First-principles data

When AuBe5-type HfNi5 is calculated with PBEsol+DMFT at 600 K with a fixed double counting, paramagnetic, the paramagnetic DMFT band gap is 0.0 eV, the correlation-induced mass enhancement calculated with DMFT is 1.66, the Sommerfeld coefficient γ per formula unit from DMFT is 28.1 mJ/(mol K²), the max. local √⟨m_z²⟩ (DMFT) is 1.03 μ_B and the largest long-lived local moment of the paramagnet along a single axis from dynamical mean-field theory is 0.31 μ_B.
When Gd2Ni8P in Amm2 is calculated with PBEsol+DMFT at 600 K with a fixed double counting, paramagnetic, the paramagnetic DMFT band gap is 0.0 eV, the correlation-induced mass enhancement calculated with DMFT is 1.54, the Sommerfeld coefficient γ per formula unit from DMFT is 29.7 mJ/(mol K²), the max. local √⟨m_z²⟩ (DMFT) is 1.03 μ_B and the largest long-lived local moment of the paramagnet along a single axis from dynamical mean-field theory is 0.14 μ_B.